[HSEsol] Li2Ti3Pd2AuIn3 [P3m1]: magnetic moment = 0.0 μB/atom
[r²SCAN] Ti4Zr5 [P6/mmm, #191]: magnetic moment = 0.0 μB/atom
[r²SCAN] SrLaC4 [Imma]: magnetic moment = 0.0 μB/atom
[r2SCAN+rVV10] Sr2LaY2Se4I2 [R-3m]: magnetic moment = 0.0 μB/atom
[r²SCAN] Sr2Rh3Ir2B4 [Fddd]: magnetic moment = 0.0 μB/atom
[r²SCAN] In2ZnAg2S5 [Cm, #8]: magnetic moment = 0.0 μB/atom
[r2SCAN0] Rb3Ba2W2O12As [P1, #1]: magnetic moment = 0.0 μB/atom
[HSE06] rhombohedral germanium monotelluride: magnetic moment = 0.0 μB/atom
[r²SCAN] MnRuAl3 [P3m1]: magnetic moment = 0.8 μB/atom
[PBEsol] HfNb2Sn [P42/mmc]: magnetic moment = 0.0 μB/atom
[r²SCAN] Li2Ta2TeO9 [R3c]: magnetic moment = 0.0 μB/atom
[r2SCAN+rVV10] OF7P [Amm2, #38]: magnetic moment = 0.0 μB/atom